DFT results

Stillinger-Weber (force field) predicts that Hg5S4Se (I-4m2) (remark: without LO-TO splitting) has a highest optical phonon frequency at Γ of 346 cm-1. PET-MAD-S 1.6 (machine-learned potential) gives O4 Si1 Ti1 (Cmmm) (+3% biaxial strain in the (001) plane) (remark: without LO-TO splitting) a highest optical phonon frequency at Γ of 817 cm-1. Stillinger-Weber (force field) predicts that CdHgZn6S8 (P3m1) (remark: without LO-TO splitting) has a highest optical phonon frequency at Γ of 461 cm-1. DFT (LDA) gives Fe2 S1 Se1 (Pmc2_1) (remark: without LO-TO splitting) a highest optical phonon frequency at Γ of 490 cm-1. DFT-PBEsol predicts that Hg2 Mg4 Se3 Te3 (P3m1) (remark: without LO-TO splitting) has a highest optical phonon frequency at Γ of 305 cm-1. PBE+U+D3(BJ)-ATM predicts that Ba1 O6 Sc2 Zr1 (R32) (remark: without LO-TO splitting) has a highest optical phonon frequency at Γ of 716 cm-1. DFT-PBE predicts that TaSiGe2 (R3m) (remark: without LO-TO splitting) has a highest optical phonon frequency at Γ of 365 cm-1. MACE-MPA-0 (machine-learned potential) gives Mg5 Se1 Te4 (R3m) (remark: without LO-TO splitting) a highest optical phonon frequency at Γ of 276 cm-1.